Calculated properties

formula	symmetry	case	theory	remark	result
HfZrRuRh	F-43m	-	DFT (PBEsol)	-	Poisson's ratio (Hill average) 0.388; longitudinal speed of sound in a polycrystal 4.715 km/s; transverse speed of sound in a polycrystal 2.016 km/s; elastic Debye temperature 264.6 K
LiCd2GaS4	I-42m	Au substituting for Cd, 1 in 8	DFT (PBEsol)	doubtful	net spin moment of the cell 0.331 μB; largest spin moment on one atom 0.089 μB